At the PBEsol level, perovskite SrTiO3 with 2 Nd for Sr and 2 Al for Ti in 8 formula units (one quasi-random cell, stress-free) (remark: not checked against measurements) shows an energy with respect to 0.75 SrTiO3 + 0.25 NdAlO3 in their perovskite phases of 54.3 meV per formula unit.